Relaxed structures from a DFT study of these cases:
- an O vacancy with added 2 F near the interface of amorphous Al2O3 on SnO(001)
- an O vacancy near the interface of amorphous Al2O3 on SnO(001)

They can include metastable forms and reference structures, such as a clean host or a free molecule. Learned potentials proposed many of the starting structures, and made any amorphous part.

A periodic cell (Al50F2O122Sn48), relaxed in r2SCAN+rVV10:
222
Lattice="10.7281 0 0 0 10.7281 0 0 0 28.4067" pbc="T T T"
Sn 7.229 2.091 1.674
Sn 4.647 4.763 1.69
Sn 10.089 4.86 1.668
Sn 7.242 7.495 1.659
Sn 9.823 10.229 1.7
Sn 1.895 2.153 1.757
Sn 1.885 7.578 1.912
Sn 4.369 10.127 1.87
O 8.701 3.485 2.708
O 5.776 0.717 2.821
O 3.322 6.177 2.813
O 8.7 6.174 2.773
O 5.79 8.766 2.838
O 0.438 0.864 2.851
O 6.019 3.396 2.923
O 3.334 3.479 2.929
O 6.016 6.086 2.855
O 8.479 8.848 2.882
O 0.423 8.927 2.907
O 3.098 0.809 3.03
O 8.46 0.821 2.953
O 0.647 3.543 2.957
O 0.652 6.231 2.975
O 3.1 8.819 3.179
Sn 9.903 2.191 4.005
Sn 7.38 4.785 3.952
Sn 9.878 7.525 4.026
Sn 7.152 10.159 4.019
Sn 4.595 2.124 4.07
Sn 1.994 4.828 4.069
Sn 4.622 7.415 4.068
Sn 1.722 10.252 4.14
Sn 10.091 4.778 6.54
Sn 7.342 7.448 6.548
Sn 1.941 2.12 6.561
Sn 7.303 2.077 6.551
Sn 4.729 4.778 6.554
Sn 1.983 7.487 6.557
Sn 4.559 10.145 6.561
Sn 9.917 10.141 6.56
O 8.729 3.416 7.634
O 5.933 8.792 7.65
O 5.892 0.737 7.692
O 8.573 0.74 7.749
O 0.532 0.77 7.667
O 3.212 0.778 7.733
O 3.359 3.457 7.667
O 0.72 6.133 7.718
O 3.399 6.144 7.665
O 6.081 6.103 7.741
O 8.759 6.104 7.668
O 0.562 8.819 7.675
O 6.047 3.423 7.75
O 0.674 3.454 7.767
O 3.254 8.816 7.773
O 8.616 8.774 7.754
Sn 9.989 2.093 8.842
Sn 2.051 4.798 8.843
Sn 7.422 4.758 8.84
Sn 10.034 7.448 8.846
Sn 4.676 7.462 8.849
Sn 4.63 2.1 8.854
Sn 7.248 10.12 8.857
Sn 1.886 10.158 8.855
Sn 2.009 2.046 11.32
Sn 10.165 4.642 11.309
Sn 4.841 4.78 11.304
Sn 2.151 7.466 11.341
Sn 9.991 10.092 11.346
Sn 7.329 2.015 11.383
Sn 7.409 7.437 11.361
Sn 4.652 10.168 11.455
O 3.427 3.447 12.296
O 0.575 0.686 12.448
O 8.781 3.328 12.429
O 8.886 6.01 12.445
O 0.847 6.055 12.448
O 3.535 6.14 12.448
O 8.616 0.635 12.509
O 6.107 3.448 12.535
O 0.665 8.73 12.469
O 6.055 8.803 12.498
O 3.251 0.79 12.59
O 5.949 0.756 12.648
O 0.742 3.359 12.556
O 6.209 6.107 12.561
O 8.749 8.661 12.608
O 3.353 8.816 12.625
Sn 10.165 7.338 13.459
Sn 2.189 4.705 13.574
Sn 10.054 2.027 13.667
Sn 4.65 2.167 13.73
Sn 7.497 4.703 13.658
Sn 4.784 7.428 13.707
Sn 7.341 10.096 13.744
Sn 1.938 10.154 13.701
F 4.937 10.624 15.535
O 10.704 4.734 15.6
Al 10.665 6.688 16.034
O 1.739 6.372 16.381
F 3.278 8.797 16.402
Al 1.473 4.621 16.67
O 0.264 8.298 16.81
Al 9.554 4.39 16.913
O 9.039 6.101 16.888
Al 4.279 10.148 17.005
O 0.554 1.504 17.182
O 2.598 3.468 17.181
O 8.599 2.956 17.294
O 8.87 10.713 17.3
Al 2.226 7.781 17.486
O 5.809 3.871 17.632
Al 9.676 1.524 17.739
Al 9.836 9.245 17.68
O 3.355 0.607 17.839
Al 2.129 1.923 17.782
O 8.241 8.462 17.944
O 5.621 9.35 17.922
O 0.186 4.546 18.069
Al 7.329 10.13 18.134
Al 7.029 2.829 18.273
Al 8.211 6.753 18.31
O 3.852 6.997 18.353
O 6.627 1.108 18.598
O 6.503 6.504 18.681
Al 5.324 7.828 18.845
O 2.389 9.182 18.764
O 1.434 6.895 18.851
Al 5.762 4.877 19.03
O 9.373 1.535 19.428
Al 0.262 5.685 19.434
O 10.435 9.321 19.352
Al 2.823 0.024 19.633
O 2.039 1.735 19.621
O 9.229 6.058 19.598
Al 3.002 6.068 19.652
O 7.068 3.901 19.786
O 7.554 10.008 19.948
Al 1.242 8.439 19.98
O 1.717 4.843 20.244
O 4.437 5.103 20.242
Al 6.27 0.641 20.365
O 4.397 0.373 20.514
O 5.473 8.233 20.609
Al 9.273 9.766 20.582
Al 1.92 3.104 20.756
O 0.27 7.16 20.917
Al 9.808 1.936 20.989
O 2.799 7.192 21.05
O 1.808 9.803 21.068
O 6.063 2.134 21.334
Al 9.223 6.497 21.402
O 8.653 8.267 21.382
Al 6.949 8.839 21.527
O 0.438 2.853 21.618
Al 7.108 3.693 21.58
O 9.851 0.282 21.716
O 3.445 3.022 21.667
Al 4.437 1.583 21.862
O 8.693 2.98 21.873
O 7.673 5.625 21.89
Al 4.278 7.749 21.873
Al 4.161 4.676 22.131
Al 1.308 6.252 22.102
O 6.644 10.525 22.061
O 10.405 5.376 22.358
O 4.807 6.298 22.647
Al 1.953 9.296 22.737
O 2.475 5.1 22.883
O 3.711 9.034 22.944
Al 9.963 3.709 22.958
O 5.83 4.143 22.955
Al 6.525 6.153 23.125
O 6.618 8.064 23.071
O 1.357 7.666 23.265
Al 10.335 0.425 23.443
O 4.2 0.909 23.476
Al 7.22 0.443 23.567
O 1.165 10.432 23.798
O 10.315 2.111 23.934
O 7.122 2.1 24.075
O 8.798 10.506 24.055
Al 4.514 9.79 24.328
O 8.949 4.228 24.353
Al 5.688 3.169 24.632
O 3.828 3.484 24.614
Al 2.496 4.643 24.616
O 6.98 6.447 24.814
O 6.259 10.219 24.774
Al 6.756 8.256 24.886
Al 3.562 1.645 25.035
Al 1.298 7.272 24.972
O 0.904 4.114 25.175
O 4.969 8.231 25.253
Al 8.22 2.806 25.407
O 2.738 6.248 25.422
O 10.519 6.542 25.482
Al 0.314 2.349 25.58
O 3.438 10.439 25.585
O 1.929 1.653 25.658
Al 9.927 4.848 25.71
O 5.128 1.839 25.826
O 1.273 8.746 25.833
Al 1.516 10.557 25.804
O 6.8 3.844 25.865
Al 8.945 10.419 25.855
O 10.53 0.412 25.989
O 8.316 8.684 25.984
Al 6.905 5.526 26.326
Al 4.161 7.037 26.308
Al 6.168 0.563 26.369
O 7.868 1.013 26.352
O 9.685 3.143 26.452
Al 9.435 7.38 26.685
O 8.601 5.801 26.853
O 5.401 6.059 26.982
O 3.282 8.088 27.437
Al 3.738 9.839 27.356
O 5.396 10.312 27.526
Al 1.445 8.547 27.643
O 2 10.267 27.676
O 10.521 7.987 27.898

A periodic cell (Al50F2O122Sn48), relaxed in r2SCAN+rVV10:
222
Lattice="10.7281 0 0 0 10.7281 0 0 0 28.4067" pbc="T T T"
Sn 7.208 2.059 1.682
Sn 4.638 4.729 1.688
Sn 10.076 4.842 1.669
Sn 7.25 7.466 1.662
Sn 9.813 10.218 1.701
Sn 1.871 2.141 1.753
Sn 1.893 7.564 1.897
Sn 4.37 10.099 1.873
O 8.677 3.46 2.696
O 5.762 0.681 2.835
O 6.019 6.048 2.841
O 3.326 6.154 2.8
O 8.703 6.15 2.791
O 5.796 8.729 2.827
O 0.42 0.856 2.857
O 5.995 3.36 2.928
O 3.311 3.456 2.925
O 8.487 8.826 2.881
O 0.432 8.917 2.888
O 3.081 0.783 3.005
O 8.442 0.798 2.959
O 0.622 3.536 2.96
O 0.657 6.223 2.957
O 3.111 8.799 3.172
Sn 9.882 2.177 4.009
Sn 7.369 4.753 3.954
Sn 9.889 7.511 4.025
Sn 7.147 10.126 4.026
Sn 4.57 2.095 4.072
Sn 1.984 4.815 4.064
Sn 4.624 7.383 4.062
Sn 1.716 10.233 4.133
Sn 10.08 4.756 6.542
Sn 7.269 2.028 6.553
Sn 1.909 2.096 6.563
Sn 4.718 4.725 6.557
Sn 7.348 7.4 6.552
Sn 1.989 7.464 6.558
Sn 4.543 10.091 6.564
Sn 9.901 10.118 6.562
O 8.701 3.382 7.606
O 5.933 8.729 7.641
O 3.179 0.736 7.709
O 5.86 0.675 7.699
O 0.499 0.759 7.672
O 3.332 3.417 7.671
O 6.088 6.038 7.729
O 0.725 6.12 7.71
O 3.404 6.104 7.656
O 8.765 6.07 7.688
O 0.563 8.806 7.662
O 8.539 0.704 7.751
O 0.645 3.442 7.774
O 6.017 3.359 7.764
O 8.618 8.74 7.752
O 3.255 8.776 7.798
Sn 9.954 2.072 8.843
Sn 7.412 4.705 8.843
Sn 2.039 4.774 8.846
Sn 10.04 7.426 8.848
Sn 4.596 2.045 8.859
Sn 4.681 7.407 8.853
Sn 1.869 10.132 8.857
Sn 7.231 10.069 8.861
Sn 1.948 2.011 11.308
Sn 10.149 4.615 11.316
Sn 4.841 4.71 11.325
Sn 9.963 10.074 11.346
Sn 7.27 1.942 11.421
Sn 2.176 7.445 11.364
Sn 7.407 7.359 11.362
Sn 4.618 10.076 11.472
O 3.385 3.393 12.287
O 0.504 0.701 12.435
O 8.741 3.284 12.411
O 0.874 6.053 12.446
O 0.668 8.735 12.449
O 8.555 0.587 12.547
O 3.186 0.718 12.527
O 6.237 5.996 12.546
O 8.911 5.969 12.476
O 3.558 6.088 12.45
O 6.049 8.696 12.487
O 6.058 3.342 12.609
O 0.707 3.358 12.574
O 8.75 8.619 12.584
O 5.879 0.645 12.69
O 3.356 8.757 12.721
Sn 10.181 7.327 13.447
Sn 2.181 4.674 13.571
Sn 10.017 2.002 13.666
Sn 4.564 2.086 13.725
Sn 7.49 4.639 13.677
Sn 1.913 10.123 13.742
Sn 4.785 7.356 13.758
Sn 7.317 9.996 13.752
O 0.028 4.778 15.551
F 5.721 0.616 16.01
Al 0.01 6.766 16.013
F 3.228 8.735 16.184
O 1.775 6.41 16.37
Al 1.517 4.676 16.636
Al 9.599 4.464 16.84
O 0.312 8.375 16.762
O 9.094 6.17 16.861
O 8.651 3.027 17.167
O 2.629 3.529 17.205
O 0.602 1.504 17.322
O 8.951 0.051 17.376
Al 2.366 7.899 17.397
Al 5.112 0.406 17.551
Al 9.693 1.636 17.721
O 5.955 3.806 17.723
Al 9.969 9.32 17.69
Al 2.182 1.998 17.84
O 3.504 0.788 17.949
O 0.215 4.599 18.033
O 8.385 8.496 18.004
O 5.79 9.489 18.02
Al 7.503 10.074 18.197
Al 8.279 6.78 18.303
O 3.93 7.074 18.335
Al 7.269 2.88 18.424
O 6.505 1.123 18.581
O 6.558 6.568 18.648
O 2.44 9.272 18.745
O 1.511 6.973 18.804
Al 5.383 7.925 18.804
Al 5.835 4.92 19.032
O 9.043 1.92 19.347
Al 0.33 5.759 19.381
O 10.524 9.407 19.37
Al 2.863 0.065 19.645
Al 3.062 6.141 19.607
O 9.288 6.093 19.598
O 2.053 1.775 19.67
O 7.148 4.018 19.866
Al 1.34 8.483 19.95
O 7.692 10.141 19.988
O 1.77 4.917 20.222
O 4.486 5.16 20.222
Al 6.321 0.657 20.445
O 4.451 0.415 20.538
O 5.556 8.303 20.601
Al 9.372 9.758 20.624
Al 1.94 3.179 20.75
Al 9.74 2.069 20.906
O 0.328 7.215 20.89
O 2.858 7.26 21.02
O 1.868 9.849 21.069
O 6.107 2.187 21.34
Al 9.285 6.524 21.401
O 8.71 8.3 21.403
O 0.4 2.956 21.512
O 9.899 0.408 21.612
Al 7.136 3.775 21.639
Al 7.01 8.874 21.56
O 3.471 3.091 21.662
Al 4.331 7.821 21.844
Al 4.464 1.656 21.865
O 8.695 3.029 21.935
O 7.73 5.69 21.931
Al 4.198 4.753 22.108
Al 1.361 6.312 22.079
O 6.688 10.559 22.084
O 10.461 5.441 22.37
O 4.86 6.371 22.622
Al 2.009 9.352 22.735
O 2.523 5.162 22.877
O 3.771 9.093 22.939
Al 10.001 3.773 22.955
O 5.852 4.21 22.967
Al 6.565 6.223 23.144
O 6.677 8.119 23.095
O 1.411 7.723 23.249
Al 10.402 0.536 23.358
O 4.247 0.977 23.478
Al 7.262 0.521 23.578
O 1.198 10.499 23.765
O 10.438 2.2 23.893
O 8.871 10.617 24.006
O 7.149 2.176 24.084
Al 4.563 9.846 24.334
O 8.992 4.28 24.358
O 3.867 3.542 24.63
Al 2.541 4.707 24.617
Al 5.717 3.235 24.653
O 7.012 6.505 24.835
O 6.312 10.28 24.776
Al 6.803 8.317 24.904
Al 3.609 1.7 25.044
Al 1.342 7.335 24.958
O 0.955 4.183 25.195
O 5.016 8.292 25.258
Al 8.25 2.875 25.425
O 2.785 6.316 25.41
O 10.562 6.604 25.464
Al 0.366 2.41 25.575
O 3.482 10.497 25.582
O 1.979 1.712 25.661
Al 9.976 4.908 25.709
O 5.173 1.896 25.839
O 1.311 8.813 25.815
Al 9.009 10.493 25.816
Al 1.558 10.623 25.805
O 6.835 3.909 25.883
O 10.581 0.493 25.986
O 8.377 8.757 25.951
O 7.918 1.073 26.329
Al 6.945 5.59 26.348
Al 4.202 7.097 26.31
Al 6.218 0.621 26.378
O 9.729 3.197 26.444
Al 9.483 7.445 26.667
O 8.649 5.866 26.848
O 5.438 6.122 26.996
O 3.315 8.147 27.428
Al 3.78 9.897 27.369
O 5.443 10.361 27.523
Al 1.486 8.603 27.63
O 2.037 10.323 27.669
O 10.563 8.048 27.881

A periodic cell (Al50F2O122Sn48), relaxed in r2SCAN+rVV10:
222
Lattice="10.7281 0 0 0 10.7281 0 0 0 28.4067" pbc="T T T"
Sn 7.216 2.075 1.674
Sn 4.636 4.744 1.69
Sn 10.077 4.845 1.667
Sn 7.232 7.48 1.66
Sn 9.811 10.214 1.699
Sn 1.881 2.135 1.756
Sn 1.876 7.56 1.909
Sn 4.359 10.108 1.87
O 8.687 3.471 2.707
O 5.763 0.701 2.821
O 3.313 6.157 2.814
O 8.69 6.16 2.774
O 5.78 8.749 2.839
O 0.424 0.847 2.852
O 6.006 3.38 2.925
O 3.32 3.459 2.927
O 6.006 6.069 2.853
O 8.469 8.835 2.883
O 0.413 8.91 2.901
O 3.084 0.789 3.028
O 8.447 0.808 2.952
O 0.633 3.527 2.956
O 0.643 6.214 2.974
O 3.091 8.8 3.178
Sn 9.89 2.176 4.005
Sn 7.369 4.769 3.952
Sn 9.869 7.511 4.025
Sn 7.14 10.144 4.019
Sn 4.581 2.106 4.069
Sn 1.982 4.809 4.067
Sn 4.612 7.397 4.068
Sn 1.71 10.233 4.138
Sn 10.079 4.763 6.54
Sn 7.331 7.433 6.548
Sn 1.927 2.1 6.56
Sn 7.289 2.061 6.55
Sn 4.716 4.758 6.553
Sn 1.971 7.467 6.556
Sn 4.545 10.124 6.56
Sn 9.903 10.126 6.559
O 8.716 3.403 7.633
O 5.921 8.774 7.65
O 5.878 0.718 7.689
O 8.558 0.726 7.749
O 0.517 0.753 7.668
O 3.198 0.756 7.733
O 3.346 3.435 7.666
O 0.709 6.115 7.719
O 3.388 6.122 7.665
O 6.07 6.085 7.737
O 8.748 6.09 7.668
O 0.55 8.802 7.67
O 0.661 3.436 7.764
O 6.034 3.404 7.753
O 3.241 8.794 7.774
O 8.603 8.761 7.755
Sn 9.976 2.077 8.842
Sn 7.41 4.742 8.84
Sn 2.039 4.779 8.843
Sn 4.665 7.442 8.848
Sn 10.023 7.433 8.845
Sn 4.616 2.079 8.854
Sn 1.871 10.138 8.854
Sn 7.234 10.104 8.857
Sn 1.997 2.029 11.32
Sn 10.155 4.628 11.309
Sn 4.83 4.762 11.304
Sn 2.141 7.449 11.34
Sn 9.978 10.079 11.344
Sn 7.316 2.002 11.383
Sn 7.399 7.423 11.361
Sn 4.639 10.15 11.455
O 3.416 3.428 12.295
O 0.561 0.671 12.448
O 8.769 3.316 12.428
O 0.838 6.04 12.449
O 8.876 5.998 12.445
O 3.525 6.122 12.448
O 8.602 0.623 12.509
O 6.095 3.432 12.537
O 0.654 8.716 12.463
O 6.043 8.787 12.499
O 5.935 0.74 12.646
O 3.238 0.771 12.59
O 0.731 3.344 12.555
O 6.199 6.092 12.559
O 8.737 8.65 12.608
O 3.341 8.797 12.627
Sn 10.155 7.326 13.457
Sn 2.178 4.688 13.574
Sn 10.041 2.013 13.667
Sn 4.638 2.151 13.73
Sn 7.486 4.69 13.658
Sn 4.774 7.41 13.706
Sn 1.924 10.137 13.7
Sn 7.328 10.083 13.743
F 4.933 10.619 15.534
O 10.701 4.732 15.6
Al 10.663 6.686 16.033
O 1.737 6.37 16.379
F 3.275 8.796 16.401
Al 1.471 4.619 16.669
O 0.262 8.296 16.809
Al 9.552 4.389 16.914
O 9.037 6.099 16.888
Al 4.276 10.146 17.005
O 0.553 1.504 17.182
O 2.597 3.468 17.182
O 8.597 2.955 17.293
O 8.869 10.713 17.3
Al 2.225 7.779 17.485
O 5.807 3.869 17.632
Al 9.675 1.524 17.738
Al 9.835 9.244 17.679
O 3.353 0.607 17.839
Al 2.128 1.923 17.782
O 8.24 8.462 17.944
O 5.619 9.349 17.922
O 0.185 4.545 18.069
Al 7.327 10.13 18.134
Al 7.028 2.828 18.273
Al 8.21 6.752 18.31
O 3.851 6.996 18.352
O 6.626 1.107 18.597
O 6.502 6.504 18.68
Al 5.323 7.827 18.845
O 2.389 9.181 18.763
O 1.433 6.894 18.851
Al 5.761 4.876 19.03
O 9.371 1.539 19.426
Al 0.261 5.685 19.433
O 10.434 9.32 19.351
Al 2.822 0.023 19.633
O 2.038 1.734 19.621
O 9.228 6.058 19.598
Al 3.002 6.067 19.651
O 7.067 3.9 19.786
O 7.553 10.008 19.948
Al 1.242 8.438 19.979
O 1.716 4.843 20.244
O 4.436 5.103 20.242
Al 6.269 0.641 20.364
O 4.396 0.373 20.514
O 5.472 8.232 20.609
Al 9.272 9.765 20.581
Al 1.919 3.104 20.756
O 0.269 7.16 20.916
Al 9.807 1.936 20.988
O 2.798 7.192 21.049
O 1.807 9.803 21.068
O 6.062 2.134 21.334
Al 9.222 6.496 21.401
O 8.652 8.267 21.382
Al 6.947 8.839 21.527
O 0.437 2.852 21.619
Al 7.107 3.692 21.579
O 9.85 0.281 21.715
O 3.445 3.021 21.666
Al 4.437 1.582 21.862
O 8.693 2.979 21.874
O 7.672 5.625 21.89
Al 4.277 7.749 21.872
Al 4.16 4.676 22.131
Al 1.307 6.251 22.1
O 6.643 10.525 22.06
O 10.404 5.376 22.357
O 4.806 6.298 22.646
Al 1.952 9.296 22.737
O 2.474 5.099 22.883
O 3.71 9.034 22.943
Al 9.962 3.709 22.958
O 5.83 4.143 22.955
Al 6.524 6.152 23.124
O 6.617 8.063 23.071
O 1.356 7.666 23.264
Al 10.334 0.425 23.441
O 4.199 0.908 23.476
Al 7.22 0.443 23.566
O 1.164 10.432 23.797
O 10.314 2.111 23.934
O 7.121 2.1 24.075
O 8.798 10.506 24.055
Al 4.513 9.79 24.328
O 8.949 4.227 24.352
Al 5.687 3.168 24.631
O 3.827 3.483 24.613
Al 2.495 4.643 24.616
O 6.979 6.446 24.814
O 6.258 10.218 24.773
Al 6.756 8.256 24.885
Al 3.561 1.644 25.035
Al 1.298 7.272 24.97
O 0.903 4.113 25.174
O 4.968 8.23 25.252
Al 8.219 2.805 25.407
O 2.737 6.248 25.42
O 10.519 6.542 25.482
Al 0.314 2.348 25.58
O 3.438 10.438 25.585
O 1.929 1.652 25.658
Al 9.927 4.848 25.709
O 5.128 1.839 25.826
O 1.272 8.745 25.832
Al 1.515 10.556 25.804
O 6.8 3.843 25.864
Al 8.945 10.419 25.855
O 10.53 0.412 25.99
O 8.316 8.683 25.983
Al 6.904 5.526 26.326
Al 4.16 7.036 26.307
Al 6.168 0.563 26.369
O 7.867 1.012 26.352
O 9.684 3.143 26.452
Al 9.434 7.38 26.684
O 8.6 5.801 26.852
O 5.401 6.058 26.982
O 3.28 8.087 27.435
Al 3.738 9.838 27.357
O 5.395 10.313 27.527
Al 1.444 8.544 27.641
O 1.999 10.265 27.676
O 10.52 7.987 27.897

A periodic cell (Al50F2O122Sn48), relaxed in r2SCAN+rVV10:
222
Lattice="10.7281 0 0 0 10.7281 0 0 0 28.4067" pbc="T T T"
Sn 7.228 7.415 1.65
Sn 7.175 2.005 1.668
Sn 1.841 2.071 1.739
Sn 4.611 4.669 1.677
Sn 10.049 4.781 1.654
Sn 9.789 10.157 1.682
Sn 1.88 7.49 1.883
Sn 4.347 10.035 1.869
O 8.644 3.408 2.686
O 5.732 0.627 2.83
O 0.39 0.788 2.849
O 5.997 5.995 2.822
O 3.307 6.081 2.809
O 8.681 6.097 2.778
O 5.78 8.675 2.825
O 8.411 0.746 2.942
O 5.961 3.307 2.921
O 3.277 3.387 2.909
O 0.589 3.467 2.945
O 0.637 6.153 2.947
O 0.414 8.85 2.862
O 8.471 8.773 2.873
O 3.05 0.716 2.999
O 3.092 8.726 3.17
Sn 7.342 4.7 3.939
Sn 9.851 2.114 3.993
Sn 9.873 7.451 4.006
Sn 7.128 10.073 4.014
Sn 4.537 2.035 4.06
Sn 1.954 4.742 4.051
Sn 4.607 7.321 4.054
Sn 1.689 10.161 4.117
Sn 1.873 2.021 6.531
Sn 7.232 1.973 6.526
Sn 4.679 4.668 6.528
Sn 10.039 4.686 6.513
Sn 7.332 7.344 6.521
Sn 1.975 7.389 6.529
Sn 4.529 10.036 6.536
Sn 9.885 10.048 6.53
O 8.652 3.322 7.593
O 3.284 3.351 7.635
O 0.557 8.728 7.629
O 5.929 8.681 7.612
O 5.834 0.625 7.687
O 8.514 0.642 7.708
O 0.475 0.677 7.656
O 3.154 0.67 7.684
O 5.968 3.309 7.736
O 0.597 3.361 7.738
O 0.697 6.041 7.672
O 3.377 6.036 7.656
O 6.06 5.989 7.691
O 8.736 6.007 7.671
O 8.613 8.677 7.729
O 3.25 8.71 7.763
Sn 4.557 1.99 8.83
Sn 9.919 1.999 8.811
Sn 1.998 4.697 8.813
Sn 7.37 4.651 8.815
Sn 4.671 7.352 8.823
Sn 10.026 7.356 8.816
Sn 7.219 10.012 8.831
Sn 1.854 10.057 8.825
Sn 10.086 4.543 11.246
Sn 1.913 1.946 11.263
Sn 4.784 4.665 11.312
Sn 7.397 7.305 11.342
Sn 2.18 7.351 11.295
Sn 9.95 9.993 11.29
Sn 7.218 1.894 11.372
Sn 4.635 10.026 11.421
O 3.311 3.335 12.266
O 0.839 5.945 12.317
O 0.489 0.593 12.427
O 8.667 3.218 12.365
O 0.7 8.648 12.356
O 8.54 0.534 12.475
O 3.166 0.656 12.482
O 0.617 3.263 12.498
O 8.879 5.898 12.457
O 3.515 6.016 12.492
O 6.196 5.965 12.531
O 6.073 8.668 12.452
O 5.983 3.302 12.564
O 8.779 8.559 12.561
O 3.374 8.696 12.63
O 5.86 0.612 12.669
Sn 10.2 7.241 13.387
Sn 2.102 4.604 13.55
Sn 9.957 1.927 13.595
Sn 1.899 10.028 13.638
Sn 4.522 2.032 13.68
Sn 7.444 4.581 13.656
Sn 4.767 7.311 13.733
Sn 7.322 9.954 13.72
Al 0.456 6.802 15.848
F 5.478 0.336 15.934
O 0.036 4.981 15.918
O 2.157 6.919 16.047
F 3.635 9.085 16.453
O 10.662 8.203 16.698
O 8.382 5.99 16.907
Al 9.314 4.61 17.02
Al 1.076 4.051 17.059
Al 4.527 10.417 17.147
O 0.694 2.211 17.165
O 8.572 3.002 17.274
O 9.018 0.1 17.35
Al 2.621 7.849 17.458
Al 9.763 1.705 17.719
O 2.63 3.825 17.735
O 5.742 3.918 17.697
Al 9.787 9.234 17.685
O 3.425 0.765 17.926
Al 2.351 2.132 18.026
O 8.171 8.585 18.024
O 5.698 9.506 18.127
Al 7.417 10.268 18.218
Al 7.021 2.92 18.277
O 10.614 4.552 18.303
Al 8.109 6.852 18.343
O 3.981 7.073 18.403
O 6.693 1.207 18.669
O 1.526 6.9 18.698
O 2.483 9.251 18.734
O 6.475 6.601 18.899
Al 5.386 7.964 18.976
Al 5.77 4.955 19.075
O 10.499 9.348 19.323
O 9.649 1.64 19.41
Al 0.242 5.854 19.451
Al 3.021 6.056 19.596
O 9.213 6.277 19.609
Al 2.864 0.059 19.722
O 2.058 1.775 19.756
O 7.104 3.977 19.796
Al 1.328 8.463 19.906
O 7.674 10.159 20.032
O 1.685 4.947 20.318
O 4.431 5.127 20.274
Al 6.324 0.721 20.433
O 4.438 0.45 20.559
Al 9.38 9.816 20.602
O 5.518 8.38 20.712
O 0.344 7.213 20.841
Al 1.939 3.212 20.852
Al 9.883 2.015 21.016
O 2.847 7.255 20.98
O 1.854 9.83 21.046
O 6.093 2.223 21.373
Al 9.223 6.582 21.412
O 8.728 8.363 21.452
Al 7.145 3.777 21.592
Al 7.019 8.936 21.607
O 9.916 0.355 21.731
O 0.482 2.927 21.731
O 3.479 3.093 21.718
Al 4.474 1.66 21.905
O 8.732 3.051 21.866
O 7.693 5.695 21.912
Al 4.281 7.82 21.88
Al 1.347 6.281 22.044
Al 4.202 4.755 22.148
O 6.648 10.608 22.118
O 10.413 5.47 22.346
O 4.839 6.384 22.657
Al 1.96 9.348 22.734
O 2.511 5.168 22.886
Al 9.982 3.793 22.976
O 5.86 4.228 22.987
O 3.713 9.091 22.969
O 6.698 8.13 23.128
Al 6.553 6.225 23.157
O 1.369 7.71 23.224
Al 10.347 0.488 23.471
O 4.224 0.969 23.508
Al 7.237 0.51 23.62
O 1.185 10.495 23.792
O 10.274 2.168 23.98
O 7.143 2.174 24.095
O 8.814 10.553 24.074
Al 4.531 9.851 24.35
O 8.965 4.308 24.363
O 3.851 3.547 24.64
Al 2.517 4.702 24.616
Al 5.713 3.241 24.663
O 6.274 10.284 24.817
O 6.989 6.501 24.854
Al 1.313 7.326 24.939
Al 6.782 8.315 24.928
Al 3.587 1.708 25.064
O 0.918 4.171 25.156
O 4.989 8.288 25.269
Al 8.256 2.869 25.412
O 2.752 6.309 25.413
O 10.537 6.605 25.478
Al 0.332 2.41 25.593
O 3.46 10.501 25.61
O 1.946 1.712 25.666
Al 9.946 4.915 25.721
O 1.3 8.797 25.812
Al 1.54 10.611 25.812
O 5.152 1.908 25.856
O 6.835 3.899 25.896
Al 8.966 10.475 25.877
O 10.555 0.461 26
O 8.336 8.742 26.015
Al 4.177 7.084 26.31
Al 6.189 0.631 26.405
O 7.893 1.072 26.367
Al 6.924 5.58 26.36
O 9.712 3.215 26.468
Al 9.459 7.436 26.691
O 8.627 5.86 26.869
O 5.408 6.104 27.002
O 3.297 8.135 27.434
Al 3.758 9.888 27.381
Al 1.473 8.581 27.62
O 5.41 10.379 27.558
O 2.01 10.303 27.683
O 10.553 8.033 27.898
